Calculated properties

crystal, space group, theory, result
MnTiSb2O8, Cmmm, r²SCAN+U, antimony 5p occupation number per atom 1.0; centroid of the occupied Sb 5p PDOS (E_VBM = 0) -6.55 eV; oxygen 2p occupation number per atom 5.0; centroid of the occupied O 2p PDOS (E_VBM = 0) -4.32 eV
C10H8Cl2N2O3S2Sb2, P-1, r²SCAN+rVV10, antimony 5p occupation number per atom 1.7; centroid of the occupied Sb 5p PDOS (E_VBM = 0) -3.24 eV; carbon 2p occupation number per atom 2.8; centroid of the occupied C 2p PDOS (E_VBM = 0) -5.22 eV; oxygen 2p occupation number per atom 4.7; centroid of the occupied O 2p PDOS (E_VBM = 0) -3.40 eV
Au1 F2 O6 S2, "P-1, no. 2", r²SCAN+rVV10, fluorine 2p occupation number per atom 5.4; centroid of the occupied F 2p PDOS (E_VBM = 0) -6.02 eV
ScPS4 (scandium thiophosphate), "P-1, no. 2", r²SCAN+rVV10, scandium 3d occupation number per atom 1.6; phosphorus 3p occupation number per atom 2.8; sulfur 3p occupation number per atom 4.6; centroid of the occupied S 3p PDOS (E_VBM = 0) -2.39 eV
Eu5O4(SeO3)2I3, C2/m, r²SCAN, europium 5d occupation number per atom 1.2; centre of gravity of the occupied Eu 5d states with respect to the Fermi energy -3.23 eV; europium 4f occupation number per atom 6.3; centre of gravity of the occupied Eu 4f states with respect to the Fermi energy -1.17 eV; selenium 4p occupation number per atom 2.1; centre of gravity of the occupied Se 4p states with respect to the Fermi energy -6.04 eV
Fe2 Pd2 Pt1 Rh1, "Pmc2_1, no. 26", r²SCAN, platinum 5d occupation number per atom 9.0; centre of gravity of the occupied Pt 5d states with respect to the Fermi energy -3.61 eV
Ca2 Pd3 Y2, "R-3m, no. 166", r²SCAN, yttrium 4d occupation number per atom 2.1; centre of gravity of the occupied Y 4d states with respect to the Fermi energy -2.22 eV; palladium 4d occupation number per atom 9.4; centre of gravity of the occupied Pd 4d states with respect to the Fermi energy -3.30 eV
SrY2PtO5, P4/mbm, r²SCAN, yttrium 4d occupation number per atom 1.2; centroid of the occupied Y 4d PDOS (E_VBM = 0) -3.55 eV; platinum 5d occupation number per atom 8.3; centroid of the occupied Pt 5d PDOS (E_VBM = 0) -2.65 eV; oxygen 2p occupation number per atom 5.0; centroid of the occupied O 2p PDOS (E_VBM = 0) -3.21 eV
ZrRuAs, P-62m, r²SCAN, arsenic 4p occupation number per atom 3.6; centre of gravity of the occupied As 4p states with respect to the Fermi energy -4.91 eV
Pd1 Rh2 Te6, "P-31m, no. 162", r²SCAN+rVV10, palladium 4d occupation number per atom 9.2; centre of gravity of the occupied Pd 4d states with respect to the Fermi energy -3.65 eV; rhodium 4d occupation number per atom 8.3; centre of gravity of the occupied Rh 4d states with respect to the Fermi energy -2.67 eV; tellurium 5s occupation number per atom 1.8; centre of gravity of the occupied Te 5s states with respect to the Fermi energy -11.53 eV
MnNiPd6, P4/mmm, r²SCAN, manganese 3d occupation number per atom 5.4; centre of gravity of the occupied Mn 3d states with respect to the Fermi energy -2.94 eV; nickel 3d occupation number per atom 8.7; centre of gravity of the occupied Ni 3d states with respect to the Fermi energy -1.97 eV; palladium 4d occupation number per atom 9.3; centre of gravity of the occupied Pd 4d states with respect to the Fermi energy -2.81 eV
La2Ni3AgGe4, P-4m2, r²SCAN, silver 4d occupation number per atom 9.7; centre of gravity of the occupied Ag 4d states with respect to the Fermi energy -5.49 eV; germanium 4s occupation number per atom 1.4; centre of gravity of the occupied Ge 4s states with respect to the Fermi energy -8.76 eV; germanium 4p occupation number per atom 3.0; centre of gravity of the occupied Ge 4p states with respect to the Fermi energy -3.02 eV